Calculated properties

La₁₆Pd₁₅SnSb₃₂ (lanthanum palladium tin antimonide) (space group #121), (110) slab by r2SCAN+rVV10 -> surface formation energy 1.02 J m⁻²
FeTa₃S₆ (iron tantalum sulfide) (space group #182) by r2SCAN+U -> volume per atom 18.2 A^3/atom